DFT results

compound, case, theory, remark, "electronic energy change of the reaction, ΔE [eV]", "ΔG_rxn (200 °C, each gas at 1 bar) [eV]", "ΔG_rxn (300 °C, each gas at 1 bar) [eV]", "ΔG_rxn (400 °C, each gas at 1 bar) [eV]"
reaction TiBr4(g) + 2 SiHCl3(g) + 2 H2(g) → TiSi(s) + SiCl4(g) + 4 HBr(g) + 2 HCl(g), -, r2SCAN+rVV10//rev-vdW-DF2, "this method missed its lab check, putting depositions too far uphill", 5.09, 3.81, 3.56, 3.32
the reaction Ru(cymene)(tmm)(g) + 14 (CH3)2NNH2(g) → Ru(s) + 14 CH3NCH2(g) + 14 HCN(g) + 24 H2(g), "cymene: p-cymene, tmm: trimethylenemethane", RPBE//rev-vdW-DF2, "this method missed its lab check, putting depositions too far uphill", 20.11, -12.53, -17.88, -23.30
the reaction Mo(CH2CHCH2)Cp(CO)2(g) + 3 CH3OH(g) → Mo(s) + 8/3 CH3CHCH2(g) + 3 HCHO(g) + 2 CO(g), -, RPBE//rev-vdW-DF2, "this method missed its lab check, putting depositions too far uphill", 3.06, -0.28, -0.89, -1.49
the reaction RhH(PF3)4(g) + 2 O2(g) → Rh(s) + 4 POF3(g) + 1/2 H2(g), -, rev-vdW-DF2, "this method missed its lab check, putting depositions too far uphill", -9.19, -9.95, -10.10, -10.24
the reaction Ir(MeCp)(chd)(g) + 24 H2O(g) → Ir(s) + 12 CO2(g) + 63/2 H2(g), "chd: 1,3-cyclohexadiene", rev-vdW-DF2, "this method missed its lab check, putting depositions too far uphill", 10.22, -4.74, -6.70, -8.76
the reaction Mo(CO)6(g) + 2 SiHCl3(g) + 2 H2(g) → MoSi2(s) + 6 CO(g) + 6 HCl(g), -, rev-vdW-DF2, "this method missed its lab check, putting depositions too far uphill", 8.10, 3.06, 2.09, 1.12
reaction Co(iPr-dad)2(g) + Si2Cl6(g) → CoSi(s) + 4 CH3CHCH2(g) + SiCl2(g) + 4 HCN(g) + 4 HCl(g), "iPr-dad: 1,4-diisopropyl-1,4-diazabutadiene", r2SCAN+rVV10//rev-vdW-DF2, "this method missed its lab check, putting depositions too far uphill", 12.96, 3.23, 1.44, -0.34
reaction Rh(C2H4)2Cp(g) + AlI3(g) + 1/2 H2(g) → RhAl(s) + CpH(g) + 2 C2H4(g) + 3/2 I2(g), -, r2SCAN+rVV10//rev-vdW-DF2, "this method missed its lab check, putting depositions too far uphill", 1.15, -0.26, -0.55, -0.82